Computed values

Ca6MoO8 [I4/mmm], (001) surface, ending in O over Ca4O2, from the bulk band edges by HSE -> ionization energy 3.0 eV
monoclinic Al$_3$YN$_4$ [No. 8], neutral missing N atom (V$_{N}$), 2a site (0.57, 0, 0.27), N-rich conditions by r²SCAN -> unrelaxed E$_{form}$ 4.20 eV, total magnetic moment change ΔM 1 μ_B
monoclinic hafnium(IV) oxide, defect pair of Li in an interstitial position and a S dopant on an O site (Li$_{i}$–S$_{O}$) by HSE (remark: some electrons of S_O–Li_i(-1) may be the host's own; some electrons of Li_i(-1) may be the host's own; a level of S_O–Li_i may be missing) -> E$_b$ (energy released on pairing) for E$_F$ at the CBM 0.31 eV
TiV2C [Cmcm], (100) surface, ending in TiV2C over TiV2C by r²SCAN -> tensile surface stress τ averaged over in-plane directions 3.9 N/m